First-principles data

With rev-vdW-DF2//r2SCAN+rVV10, we obtain for the reaction O-AlMe2* → O-Al(CH2)* + CH4 (hydrogen transfer between ligands; following O-H* + AlMe3 → O-AlMe2* + CH4; the grafted Al is bonded to one O and one OH of the surface) on hydroxylated (0001) surface of α-Al2O3 with a bridging OH density of 15.3 nm⁻² (surface supercell of 1.37 nm²) (remark: not checked against measurements) a reaction energy including product desorption of 1.87 eV, a reaction energy ΔE before by-product desorption, products adsorbed of 1.71 eV and an energy needed to release the adsorbed product into the gas phase of 0.16 eV.
Calculations on the reaction Si-O + H2O → Si-OH + H-O of one molecule with one Si-O bond in low-density amorphous SiO2 (min. found across such bonds) with PBE0-D3(BJ) on r2SCAN+rVV10 geometries (remark: barely checked against measurements; the glass is a bond-switching model; probably about 0.2 eV too low, to judge by coupled cluster on molecules) yield a ΔE‡ (relative to the separated gas molecule and glass) of 0.49 eV.
With r2SCAN+rVV10, we obtain for a parallel bilayer of SnSe2 sliding from AbC AbC to AbC BcA stacking (stacking order: bottom → top, anions: uppercase) (remark: not checked against measurements) an interlayer binding energy (in AbC AbC stacking) of 16.28 meV/Å², a sliding barrier (out of AbC AbC stacking) of 26.77 meV per unit cell, a sliding barrier per area (out of AbC AbC stacking) of 2.123 meV/Å², a sliding barrier (out of AbC BcA stacking) of 8.18 meV per unit cell and a peak interlayer shear stress (out of AbC AbC stacking) of 412 MPa.
Calculations on dissociative electron ionisation of an isolated ZrF4(AsH3) molecule into ZrF3(AsH3)⁺, atomic fluorine and 2 outgoing electrons with PBE0-D3(BJ)//ωB97X-D3(BJ) (remark: not checked against measurements) yield a thermochemical threshold at 0 K of 12.79 eV.
With optB88-vdW//rev-vdW-DF2, we obtain for atomic H adsorbed on Ir(111) precovered with 2.5 (MeCp) per nm² (A = 1.61 nm²) (remark: the same calculation in rev-vdW-DF2 missed its lab check on clean surfaces) a formation energy referenced to gas-phase H2 of -0.39 eV.
Calculations on TiCl4 on fluorinated m-ZrO2(001) (7.5 bridging F/nm²) (0.93 intact molecules per nm²) with HSE06-D3//r2SCAN+rVV10 (remark: not checked against measurements) yield an adsorption energy, negative when adsorption is favourable of -2.16 eV.
Calculations on Si• with Ge, O and Si back bonds near the interface of HfO2/SiO2 on Si0.75Ge0.25(001) coherently strained to Si (0.6 Å into the Si0.75Ge0.25 from interface 1, the upper (001) face of Si0.75Ge0.25 against SiO2, total charge -1, reaction: Si-H + H in a bond of the channel → bare Si + H2) with HSE06 (remark: one path at one site in one model; the bonds that change differ from those named; an end point may not be fully relaxed; more than one step, with one saddle converged; this method missed its lab check) yield an E_a (forward) of 0.20 eV and an E_a,rev of 1.16 eV.
With HISS, we obtain for F on O's site in amorphous In-Ga-Zn oxide (In:Ga:Zn = 3:1:1) (at an O site originally bonded to Zn at 1.91 Å, In at 2.02 Å, In at 2.03 Å) (remark: a learned potential made the glass; not checked against measurements; one site in one model) an O vacancy filling energy relative to ½F2 (q = 0 empty, q = +1 filled, E_F at the CBM, negative if exothermic) of -3.95 eV.
With optB88-vdW//rev-vdW-DF2, we obtain for Al(CH3)Cl adsorbed on Al/Ir-terminated IrAl(110) (remark: the same calculation in rev-vdW-DF2 missed its lab check) a reaction energy to form it from solid aluminum and gaseous CH4, HCl and H2 of -2.59 eV.
With harmonic transition-state theory on rev-vdW-DF2, we obtain for the reaction Ru(acac)2(CO)2* + H* → Ru(acac)(CO)2* + Hacac* on Al-terminated RuAl(100) (Hacac: acetylacetone (enol), acac: acetylacetonate) (remark: this method missed its lab check on barriers; the barrier may be too low, as DFT didn't follow the whole path; the barrier may be far too high, as the path may not begin at the reactant's lowest pose; only an estimate, as no saddle converged) a common logarithm of the rate constant of the forward reaction in s⁻¹ per site, at 200 °C and unit coverages of 3.0, a common logarithm of the rate constant of the forward reaction in s⁻¹ per site, at 300 °C and unit coverages of 5.3, a common logarithm of the rate constant of the forward reaction in s⁻¹ per site, at 400 °C and unit coverages of 6.9 and a log10 of the reverse rate coefficient in s⁻¹ per surface site at 300 °C, for unit coverages of the reacting species of -12.1.
With r²SCAN, we obtain for W on Ga's site in ZnInGaO4 [R3m] (ordered model, charge +3) a W displacement from the ideal lattice site of 0.01 angstrom.
Calculations on the reaction tmm* → CH2C(CH)CH2* + H* on Si-terminated tetragonal MoSi2(112) (tmm: trimethylenemethane) with harmonic transition-state theory on rev-vdW-DF2 (remark: this method missed its lab check on barriers) yield a log10(k_f/s⁻¹) at 200 °C of 1.0, a log10(k_f/s⁻¹) at 300 °C of 3.1, a log10(k_f/s⁻¹) at 400 °C of 4.5 and a log10 of the reverse rate coefficient in s⁻¹ per surface site at 300 °C, for unit coverages of the reacting species of 3.7.
With B2GP-PLYP-D3(BJ)//ωB97X-D3(BJ), we obtain for the gas-phase DEA reaction SiCl3I + e⁻ → SiCl2I + Cl⁻ (remark: not checked against measurements) a thermochemical threshold at 0 K of 0.95 eV.
With CCSD(T)//ωB97X-D3(BJ), we obtain for the gas-phase dissociation BMe2(OSiH3) → BMe2 + SiH3O (remark: not checked against measurements) a bond dissociation energy at 0 K of 6.49 eV.
Calculations on a Ga atom (bonded to 4 O at 1.84 to 1.85 Å) in amorphous 1:3:2 indium-gallium-zinc oxide (melt-quench model no. 7, without defects) with HSE06 on r2SCAN geometries (remark: such values missed their lab check; a learned potential made the glass) yield a nuclear quadrupole coupling constant C_Q of ⁷¹Ga of 9.2 MHz.
With HSE06 ΔSCF on r2SCAN+rVV10 geometries, we obtain for an O atom (in C5H11O2; bonded to H and C) of reacted tBuCOOH (turned into C5H11O2 (with H from the slab, on Si)) on Si0.5Ge0.5(100)-(2×1):H with one H per dimer atom (θ = 0.82 nm⁻²) (remark: not checked against measurements; one random arrangement of the alloy; other products may be lower) a core-level O 1s binding-energy shift (relative to O bonded to H and C in gaseous tBuCOOH) of -2.42 eV.
With HSE06, we obtain for a platinum interstitial in β-silicon nitride (roughly C_3h geometry, net charge -1, spin-1/2 state) (remark: this charge is never the stable one) a total spin population on the N atoms of 0.50 electrons, a total spin population on the Pt atoms of 0.37 electrons and a total spin population on the Si atoms of 0.13 electrons.
With HSE06 (relaxed in HSE06), we obtain for interstitial hydrogen in amorphous indium gallium zinc oxide (In:Ga:Zn = 5:1:6) (sample-averaged) (remark: a learned potential made the glass; not checked against measurements; the RPA puts such levels lower in energy; some of its traps are shallow in r2SCAN, and may ionise in a larger cell) a (+1/-1) charge transition level below the conduction band minimum, between the most stable site of each charge state of -0.64 eV.
With RPBE, we obtain for Cu(110) single-crystal surface a WF of 4.2 eV.
With ωB97M-V/C-PCM//B3LYP-D4, we obtain for the oxidation of the Si-H bond in the SiGe cluster model Si(GeH3)2(OH)-H by aqueous peracetic acid (explicit solvation by 3 extra waters, 1 molar etchant, oxidation in more than one elementary step) (remark: this method missed its lab check) a relative free energy of the product complex (PC) at 25 °C, with the sum of the isolated reactants set to zero of -422.9 kJ mol⁻¹.
With optB86b-vdW on r2SCAN geometries, we obtain for tungsten vacancy diffusion in cubic tungsten [Im-3m, No. 229] (self-diffusion) (remark: not checked against measurements) an E_m (3D) of 1.73 eV.
Calculations on the reaction SiH3CH3(g) → SiH2CH3* + H* (dissociative adsorption) at the two atoms of one dimer (bare Si and bare Si) on clean Si(001)-2×1, with one Ga atom just under the site (2.36 nm² cell) with transition-state theory on HSE06-D3(BJ)//r2SCAN+rVV10 (remark: r2SCAN+rVV10 missed its lab check on barriers) yield a log10 of the surface reaction rate constant in s⁻¹, starting from the adsorbed state, at 800 °C of 10.4 and a log10 of the surface reaction rate constant in s⁻¹, starting from the adsorbed state, at 1000 °C of 10.7.
With HISS, we obtain for interstitial oxygen in amorphous indium gallium zinc oxide (In:Ga:Zn = 5:1:3) (at a site where it rests at charge 0 as a peroxide ion, with O bonded to In at 2.15 Å, In at 2.15 Å, Ga at 2.33 Å, and O bonded to Ga at 1.91 Å, In at 2.51 Å) (remark: a learned potential made the glass; not checked against measurements, and a related check on crystals missed; a single hole may be bound too weakly; one site in one model) a (0/-1) level's depth below the conduction band minimum of 0.80 eV, a (-1/-2) level's depth below the conduction band minimum of 1.49 eV, a (0/-1) level relative to the valence band maximum of 2.32 eV and a (-1/-2) level relative to the valence band maximum of 1.64 eV.
Calculations on a molybdenum interstitial in tetragonal barium titanate (Δμ_i = 0 for all elements, relative to the elemental phases) with HSE06 (remark: the perfect host is probably unstable at 0 K; a lower state may be missing; a hybrid suits this metal reservoir poorly; not checked against measurements) yield a defect formation energy with E_F halfway between the VBM and CBM of 2.23 eV, a most stable charge state with the Fermi level at midgap of 5 e, an energy of formation for net charge +5 with the electron chemical potential at the VBM of -6.18 eV, an energy of formation for net charge +4 with the electron chemical potential at the VBM of -4.37 eV, an energy of formation for net charge +3 with the electron chemical potential at the VBM of -2.23 eV and an energy of formation for net charge +2 with the electron chemical potential at the VBM of 0.24 eV.
With ωB97M-V//ωB97X-D3(BJ), we obtain for the gas-phase protolysis MoCp(CO)2(NO) + HI → MoI(CO)2(NO) + CpH (remark: this method missed its lab check on transition metals' reaction enthalpies) an enthalpy of reaction at 298 K of 99.4 kJ mol⁻¹, a Gibbs free energy of reaction at 100 °C and 1 bar of 86.0 kJ mol⁻¹, a Gibbs free energy of reaction at 200 °C and 1 bar of 82.5 kJ mol⁻¹, a Gibbs free energy of reaction at 300 °C and 1 bar of 79.2 kJ mol⁻¹ and a Gibbs free energy of reaction at 400 °C and 1 bar of 76.0 kJ mol⁻¹.
Calculations on PhSH adsorbed on bare α-MoO3(010) (0.77 intact molecules per nm²) with RPBE-D3//r2SCAN+rVV10 (remark: not checked against measurements; the gap nearly closes, so it's sensitive to the cell and method) yield an adsorption energy, negative when adsorption is favourable of -0.48 eV.
Calculations on the reaction cyclo[C(CH)CCHCHCH]* → cyclo[C(C)CCHCHCH]* + H* on Al/Sc-terminated Al3Sc(111) with rev-vdW-DF2 (remark: not checked against measurements) yield a ΔE of reaction with adsorbates at infinite separation of 0.49 eV.
Calculations on the reaction Ti(NH)Br4* → TiBr4* + NH* on N/Ti-terminated TiN(100) with optB88-vdW//rev-vdW-DF2 (remark: this method puts whole depositions too far uphill) yield a ΔE of reaction with adsorbates at infinite separation of 0.30 eV.
With GGA-PBEsol, we obtain for the band of the Si-H stretch of SiH bonded to three Si (3 modes per cell) at the reacting site after the step SiHCl3(g) → SiHCl2* + Cl* (at two bonded surface atoms (bare Si and bare Si)) on Si(110) surface with all other sites capped by H (simulation cell of 1.3 nm²) (remark: the product may have lower forms) a bond length averaged over the stretching bonds of 1.504 angstrom.
With DD-r2SCAN, we obtain for a carbon interstitial in w-aluminum nitride (global-minimum configuration found for each charge state) (remark: the spin is unsure; not checked against measurements) a relaxation volume ΔV_rel of the 0 charge state of 13.0 Å^3, a biaxial strain coefficient of the formation energy, (001) plane, tensile strain positive, charge state q = 0 of -256 meV/%, a strain derivative of the defect formation energy for uniaxial stress along [100] (tensile strain positive), charge state 0, minimum over defect orientations of -106 meV/% and a highest slope of formation energy vs. tensile strain among defect orientations, uniaxial stress along [100], charge 0 of -61 meV/%.
Calculations on single Cs atom on freestanding 1H-MoS2 monolayer with two adjacent S vacancies in the top S layer (at the saddle point for penetration through the sheet) with r2SCAN+rVV10 yield an energy required to deform the sheet of 8.34 eV.
Calculations on orthorhombic In11Sr3 [Immm, No. 71] (r2SCAN-relaxed structure, a < b < c) with r2SCAN + Boltzmann transport with a constant mean free path (remark: this method missed its lab check; the bands' parts of the mean Hall coefficient nearly cancel, so unequal scattering could change even its sign) yield a single-band carrier concentration at 295 K from the absolute value of the mean R_H of 6.25 ×10²² cm⁻³ and a Hall mobility at 295 K normalized to a 1 nm mean free path of 0.472 cm² V⁻¹ s⁻¹.